1. Mo₂RaTeO₉ (P2₁): DFT-HSE06 computed direct band gap 4.17 eV, computed electronic band gap E_g with SOC included 4.08 eV
2. intermetallic YFe (R3̄m): DFT-r2SCAN magnetization M 0.83 μB per atom
3. GdMgNi4 (F-43m): DFT-r2SCAN V/N 14.1 Å³/atom
4. zinc beryllium selenide ZnBe₃Se₄ (P4̄3m): diffusion Monte Carlo on cohesion (with LDA's fixed nodes, against r²SCAN) DMC correction to E_coh -0.18 eV per atom
5. Hf3Nb2Ga3 (P63/mcm), (11-22) surface: DFT-r2SCAN E_surf 2.22 J m-2
6. sodium yttrium oxide NaYO₂ (C2/c): DFT-r2SCAN crystal density 4.40 g/cm^3, ΔE vs. competing phases -126 meV/atom, cohesive energy 5.77 eV per atom
7. barium iodide BaI₂ (Fm3̄m): DFT-r2SCAN magnetization M 0.00 μB per atom
8. Co2CuGe2 (Pmma): DFT-r2SCAN ΔH_f -0.06 eV per atom
9. SnPt₂Sb₂Te (Pm), no spin: DFT-r2SCAN V/N 24.0 Å³/atom
10. intermetallic Sc₃OsCu₂ (P3̄m1): DFT-r2SCAN magnetization M 0.00 μB per atom
11. Mn4Co5Ga (P4/mmm): DFT-r2SCAN V/N 11.6 Å³/atom
12. RbCaCl3 (R-3c): G₀W₀@r²SCAN computed direct–fundamental quasiparticle gap difference (G₀W₀, electron–hole interaction neglected) 0.01 eV
13. intermetallic Ti₂MoCu (P4/mmm): DFT-r2SCAN elastic shear modulus 40 GPa, Young's modulus (Y) 111 GPa
14. vanadium chromium carbide VCrC (P2₁2₁2): DFT-r2SCAN V/N 10.2 Å³/atom
15. cadmium zinc oxide Cd₂ZnO₃ (Imm2), (132) surface plane: DFT-r2SCAN E_surf 0.95 J m-2
16. titanium zinc nitride Ti₃Zn₂N (P4₁32), (211) surface plane: DFT-r2SCAN WF 3.58 eV